Computed values

cubic perovskite NbBaO3 / linear response in r2SCAN / EPC constant λ (r2SCAN, SOC-corrected where applicable): 0.20
orthorhombic LaOS (No. 64) / DFT-r2SCAN / B_0: 93 GPa
Cu2BeSiTe4 (I-42m) / DFT-r2SCAN / r2SCAN electronic dielectric constant: 10.77
orthorhombic potassium pentazolate (KN5) (No. 63) / DFT-r2SCAN / total magnetic moment per atom: 0.00 μ_B/atom
orthorhombic barium indate (Ba2In2O5) (No. 46) / DFT-HSE06 / total magnetic moment per atom: 0.00 μ_B/atom
cubic zirconium vanadate (No. 205) / r2SCAN+U with independent particles and r2SCAN+U's gap / Abbe no.: 9.0 / difference in optical absorption threshold between polarizations: 0.00 eV / ε_∞ (IPA): 4.25 / α at λ = 589 nm: 0.00 per μm / maximum theoretical power conversion efficiency (PCE) of a solar absorber layer 30 nm thick: 1.4 %
rhombohedral Cd4HgTe5 (No. 160) / DFT-r2SCAN / r2SCAN electronic dielectric constant: 8.78
PrSbTe (P4/nmm) / r2SCAN+rVV10 / average volume per atom: 30.3 A^3/atom
ScInTe3 (Cmc21) / G0W0 with spin-orbit coupling / calculated bandgap energy: 1.35 eV
rhombohedral LaKTe2 (No. 166) / Boltzmann equation in the hybrid HSE06 / coherence fraction κ_C/κ_L at 300 K (HSE06, BTE): 3.25 % / κ_L anisotropy (max/min) at 300 K from the HSE06 phonon BTE: 2.36 / lattice thermal conductivity along the least conductive direction at 300 K (BTE, HSE06): 1.21 W m⁻¹ K⁻¹ / mode-averaged relative phonon linewidth ⟨Γ/ω⟩ (HSE06 + BTE, 300 K): 1.77 % / directionally averaged HSE06 κ_L at 300 K: 2.31 W m⁻¹ K⁻¹
orthorhombic CrSc3C3 (No. 63) / DFT-PBEsol / density ρ: 4.07 g cm⁻³ / formation energy ΔE_cp relative to the most competing phases: 52 meV atom⁻¹ / density of states at the Fermi level: 0.63 per eV per atom
CaAl2Si2-type BaMg2As2 (P-3m1) / Boltzmann equation in r2SCAN / ratio of coherence conductivity κ_c to total lattice thermal conductivity κ_L at 300 K (BTE with the r2SCAN functional): 0.82 % / κ_L,max/κ_L,min at 300 K (r2SCAN, BTE): 1.31 / lowest principal lattice thermal conductivity at 300 K from the phonon Boltzmann equation with r2SCAN force constants: 5.11 W m⁻¹ K⁻¹ / average frequency-normalised phonon linewidth at 300 K (Boltzmann transport, r2SCAN): 1.04 % / mean phonon thermal conductivity at 300 K calculated with the r2SCAN functional: 6.15 W m⁻¹ K⁻¹
La4Ga2O9 (P21/c) / r2SCANh (remark: without LO-TO splitting) / highest Γ-point phonon frequency: 782 1/cm
ternary skutterudite Ge3Ir2Se3 (R-3) / r2SCAN+rVV10 / average volume per atom: 19.8 A^3/atom
tetragonal ZnLa2BaO5 (No. 140) / DFT-HSE06 / calculated E_g (direct): 4.93 eV
Cs2AgSbBr6 double perovskite (Fm-3m), (110) surface / r2SCAN+rVV10 / γ_surf: 0.27 J m⁻²
trigonal V2Al4O9 (No. 165) / r2SCAN+U, with HSE06's ε∞ / maximum zone-center phonon frequency with LO-TO splitting: 847 1/cm
kawazulite (Bi2Te2Se), scheme: MBD-FI, parts: layers / HSE06 without dispersion (on r2SCAN+D4's structures) / HSE06 interlayer binding energy without van der Waals correction: 1.4 meV Å⁻²
monoclinic Zn2Na2O3 (No. 14) / DFT-r2SCAN / max. principal κ_L (300 K, BTE, r2SCAN): 2.60 W m⁻¹ K⁻¹
Ba2ZnSb2 (Ibam) / derived from AMSET without the carriers' screening of phonons (r2SCAN's bands fitted to HSE06's, with spin-orbit coupling), and from the phonons' Boltzmann equation (r2SCAN) / peak n-type ZT at 600 K with the lattice thermal conductivity scaled from 300 K: 0.5459
3R-cuprous chromite / Boltzmann equation in r2SCAN+U / proportion of κ_lat due to intermode phonon tunnelling at 300 K (Boltzmann transport, r²SCAN+U): 0.23 % / mean phonon Γ/ω at 300 K (r2SCAN+U BTE): 1.06 %
cubic Au13Li3 (No. 229) / anisotropic Eliashberg theory in r2SCAN / anisotropic Migdal–Eliashberg critical temperature T_c calculated with r²SCAN: 0.0 K
GdBi (Fm-3m) / DFT-r2SCAN / average volume per atom: 32.5 A^3/atom
orthorhombic strontium scandate (SrSc2O4) (No. 63) / PBE0 / average volume per atom: 12.5 A^3/atom
tetragonal ZrHfSb (No. 129) / DFT-r2SCAN / density ρ: 9.76 g cm⁻³ / formation energy ΔE_cp relative to the most competing phases: 78 meV atom⁻¹ / cohesion energy: 5.44 eV per atom / density of states at the Fermi level: 0.53 per eV per atom
CdI2-type GeI2 (P-3m1), gap: HSE06 / MPB, on r2SCAN with the gap of HSE06 / shortest wavelength with anomalous dispersion in a waveguide: 757 nm
monoclinic SnTiCa2O6 (No. 14) / DFT-r2SCAN / average volume per atom: 11.8 A^3/atom
tetragonal PtIr5 (No. 123) / the Boltzmann equation for a metal (on r2SCAN's electron-phonon coupling, with PBEsol's spin-orbit correction) / electron mean free path λ at 300 K (r2SCAN, with any SOC correction): 5.5 nm / resistivity due to phonon scattering at 300 K, calculated with the r2SCAN functional and any correction for spin-orbit interaction: 10.11 uOhm cm / r2SCAN square-wire resistivity ρ (w = 8 nm, T = 300 K, any SOC correction included): 13.1 uOhm cm / electron mean free time in the Drude model at 300 K: 8.4 fs / resistivity anisotropy ρ_max/ρ_min (r2SCAN, with any spin-orbit correction): 1.41 / r2SCAN electron-phonon resistivity at 300 K in the lowest-resistivity direction, including any SOC correction: 9.13 uOhm cm
Mg2RuSn (F-43m) / DFT-r2SCAN / average volume per atom: 17.4 A^3/atom
Na2HgSiTe4 (I-4) / DFT-r2SCAN / calculated E_g (direct): 1.82 eV
ZnScGaO4 (R3m) / r2SCAN+rVV10 / lowest zone-centre optical mode frequency: 104 1/cm / maximum zone-center phonon frequency with LO-TO splitting: 703 1/cm
Y3Mg5 (Cmmm), (110) surface / DFT-r2SCAN / γ_surf: 1.02 J m⁻²